First-principles data

RPBE on rescaled rev-vdW-DF2 geometries gives inward diffusion of Cl at the Si-terminated PtSi(011) surface (axes b < a < c, 1.3 Cl atoms/nm², from its most stable site on the surface to that 2.37 to 4.73 Å deep) (remark: not checked against measurements; the saddle leads to a state with a displaced host atom) an overall barrier (without zero-point energy) of 6.81 eV. HSE06 predicts that the C_Al–F_O center in α-Al2O3 (q = +3, S = 1/2, approximately C1 symmetry) has a net spin on all the Al atoms of -0.02 electrons, a net spin on all the C atoms of 0.00 electrons, a net spin on all the F atoms of 0.00 electrons and a net spin on all the O atoms of 1.02 electrons. PBEsol ΔSCF on r²SCAN+rVV10 geometries gives a C atom (bonded to 3 H and C) of intact adsorbed HNEtMe on Ir(111)-(2×2)-O (θ = 1/4, fcc sites) (surface coverage 0.98 nm⁻²) (remark: not checked against measurements; the hole is probably overscreened in this small cell) a core-level C 1s binding-energy shift (relative to C bonded to 3 H and C in gaseous HNEtMe, after adding the adsorbate-free surface's work function) of 0.13 eV. rev-vdW-DF2 predicts that SiH3SiH2SiH2 adsorbed on Si-terminated MnP-type RhSi(011) (axes b < a < c) precovered with 4.4 CH2CHCH2 per nm² (supercell area of 1.58 nm²) (remark: a bond is so stretched that an adsorbate may be little more than its pieces; the layer rearranges into a higher form than its reference, and a lower one may exist) has a shortest bond from adsorbate Si to surface Rh of 2.34 Å, a shortest bond from adsorbate Si to surface Si of 2.71 Å, a shortest bond from adsorbate H to surface Rh of 1.66 Å, a longest Si-H bond length within the adsorbate of 1.74 Å and a longest Si-Si bond length within the adsorbate of 2.38 Å. DD-RSH-CAM gives Fe on Mg's site in MgZnO2 (Pmc21) (an ordered alloy) (remark: less sure for a partly filled d or f shell; the host's gap may be too wide; this method missed its lab check) a transition level above valence band (+1/0) of 4.65 eV and a transition level below conduction band (+1/0) of 1.08 eV. PBEsol predicts that an individual Ni adatom on Ti(0001) at +1.5% (tensile) in-plane biaxial strain (remark: the adatom is metastable, as it's lower once it enters or rearranges the surface) has a distance to the nearest Ti atom (at its lowest site) of 2.35 Å, a height above the clean surface's outermost atom (at its lowest site) of 1.60 Å and a magnitude of its Hirshfeld spin moment (at its lowest site) of 0.01 μB. HSE06 on r²SCAN geometries predicts that a Ga atom (bonded to 4 O; 3.19 Å from the defect) at interstitial H (charge +1; as a hydroxyl; nearest metals Ga at 2.5 Å, Ga at 2.6 Å, In at 2.7 Å, Ga at 3.2 Å and Ga at 3.4 Å) in amorphous In-Ga oxide (In:Ga = 1:5) (remark: such values missed their lab check; a learned potential made the glass; includes a lasting rearrangement of the glass) has a quadrupole coupling C_Q of ⁷¹Ga of -13.8 MHz. r²SCAN + one-dimensional multiphonon theory with HSE06 coupling gives a V_Sc center in bixbyite Sc2O3 (6-fold O-coordinated Sc site, mean distance 2.12 Å, total magnetic moment 0 μB for q = +1 and 1 μB for q = 0) (remark: the spin is unsure; may be a broken-symmetry spin state; from an extrapolated curve; such values missed their lab check badly, and real capture can be far faster) a direct multiphonon capture cross-section at 300 K (hole capture at charge 0) of 1.9e-15 cm². HSE06 predicts that the Si_Al–V_N center in AlN (charge -1, spin 1/2, about Cs symmetry, nucleus: Al with 4 N at 1.86 to 1.90 Å, 5.24 Å from the atom with the most spin, mean of 2 alike) has a quadrupole coupling eQVzz/h of ²⁷Al of -2.43 MHz, a field-gradient asymmetry η of 0.87, a net spin on the atom (in its Voronoi cell) of 0.010 electrons, a net s spin on the atom (in its PAW sphere) of 0.003 electrons, a net p spin on the atom (in its PAW sphere) of 0.004 electrons and a net d spin on the atom (in its PAW sphere) of 0.001 electrons. r²SCAN gives V_O with NH added, near the amorphous HfO2/amorphous InGaZn4O7 interface (distance from interface 1 into the amorphous InGaZn4O7: 0.6 Å) (remark: one site in one model; a metastable level in HSE06; the glass itself may hold the carrier; the passivant doesn't stay bonded at the defect; includes a wider rearrangement of the stack; an unsure charge correction; its depth differs with its charge; the same calculation in HSE06 missed its lab check) a transition level above valence band of amorphous InGaZn4O7 (+6/+5) of 1.20 eV. PBEsol gives the solute Ru on the (110) surface of W (Im-3m) (unreconstructed, with the step along [1-11], on the vicinal (5 4 -1) surface with terraces 11.6 Å wide, one Ru per 8.2 Å of step, with Ru in place of a step-edge W atom) a magnetic moment of Ru of 0.0 μB. HSE06 on r²SCAN geometries gives a Ga atom (bonded to 4 O; 3.23 Å from the defect) at an O vacancy (charge +2; the missing O was bonded to 2 Ga and 2 Zn; nearest metals Ga at 2.2 Å, Zn at 2.4 Å, Ga at 2.4 Å, Zn at 2.7 Å and Zn at 2.8 Å) in a-Ga-Zn-O (cation ratio Ga:Zn = 2:1) (remark: such values missed their lab check; a learned potential made the glass) a quadrupole coupling C_Q of ⁷¹Ga of 17.5 MHz.